Calculated properties

- Ti4P3 (space group I-43d), at the r2SCAN equilibrium geometry: LAK + Boltzmann transport with a constant mean free path (remark: the same calculation in r2SCAN missed its lab check) 295 K Hall concentration (unsigned, from the mean Hall coefficient) 1.84 ×10²² cm⁻³, Hall mobility at 295 K divided by the mean free path in nm 2.09 cm2/V·s
- the aqueous cleavage of the Ga-As bond of Ga(OH)2(H2O)-AsH2 (a cluster model of GaAs) by H3PO4, 4 further explicit waters, etchant at 1 mol/L, a path on which the metal first binds the new group: B3LYP-D4/C-PCM (remark: this method missed its lab check; the metal has fewer neighbors than in many solids, so may react far more easily than its film; the metal may hold too few waters; ωB97M-V's barriers on metals are below measured ones) ΔG at 25 °C from the lower to the upper of the two points defining the ωB97M-V barrier 68.0 kJ mol⁻¹